Computed values

ZrTiGe2 (space group Amm2) was studied in PBE, where its volume per atom equals 17.8 A^3/atom. NaCl-type aluminum phosphide was studied in LDA, where its E$_{form}$ equals -0.39 eV per atom. In experiments on AlP (F-43m), the formation enthalpy is -166.5 kJ/mol (single crystal, 298 K). A freestanding sheet of tungsten ditelluride (parallel bilayer, Te-on-Te stacking) was studied in r²SCAN, where its IP equals 4.79 eV. ScInGa2O6 (space group P-3m1) (1 + 1 superlattice) was studied in LDA, where its calculated electronic band gap equals 2.28 eV. A freestanding sheet of PbTl$_2$GeTe$_2$ (2L, θ = 180°, Te atop Tl) was studied in LDA (VWN), where its electronic density of states near the Fermi level (within about 0.2 eV) equals 0.122 states/eV per atom. Ag$_2$InSn (space group P2/c, no. 13) (periodic 2/2 multilayer) was studied in PBEsol, where its ρ$_{calc}$ equals 9.043 g/cc, its mean nearest-neighbour (NN) spacing equals 2.906 Å, its cell length a equals 4.855 Å, its unit-cell parameter b equals 6.590 Å, its lattice constant c equals 5.591 Å and its β (conventional cell) equals 112.7 deg. Zn4TeSSe2 (space group P3m1) (2 + 2 superlattice) was studied in LDA, where its volume per atom equals 21.9 A^3/atom. rhombohedral BiAlO$_3$ was studied in HSE03, where its calculated electronic band gap equals 3.75 eV. ZrWSSe$_3$ (space group P-3m1, no. 164) (periodic 2/2 multilayer) was studied in GFN1-xTB (tight binding) (remark: doubtful: it relaxed to a cell whose proportions differ from the given one's by over 8%), where its volume per atom equals 20.6 A^3/atom. A sheet of CdCl2 was studied in PBE+D3(BJ), where its IP equals 7.96 eV. A freestanding sheet of tungsten diselenide (parallel bilayer, Se-on-Se stacking) was studied in PBE+D3(BJ), where its interlayer binding energy of the bilayer equals 0.375 J/m². Within rev-vdW-DF2, a freestanding sheet of GeSb$_2$STe$_3$ is found to have a cell length a of 4.147 Å, a mean nearest-neighbour (NN) spacing of 2.909 Å and a vertical distance between the top and bottom atoms of 10.70 Å. Within PBEsol, Y2Ir2MgAl (space group Pmma) (2 + 2 superlattice) is found to have a ρ$_{calc}$ of 9.154 g/cc, a mean nearest-neighbour (NN) spacing of 2.763 Å, a cell length a of 5.695 Å, a unit-cell parameter b of 5.390 Å, a lattice constant c of 14.51 Å and an average nearest-neighbor distance around Al (CN = 6) of 2.655 Å. In3NAs2 (space group Imm2) was studied in PBE+D3, where its E$_{form}$ equals -0.07 eV per atom. Within SevenNet-0 (machine-learned potential), Cu2InSb (space group Pmn21) is found to have a G$_{VRH}$ of 7.58 GPa, an isotropic Young's modulus in the Voigt–Reuss–Hill (VRH) scheme of 21.99 GPa and a highest zone-center phonon frequency of the computed cell of 171.5 1/cm. Al2AsPS4Se4 (space group P2) (1 + 1 superlattice) was studied in PBE+D3(BJ), where its average nearest-neighbor distance around P (CN = 4) equals 2.168 Å and its average nearest-neighbor distance around As (CN = 4) equals 2.296 Å.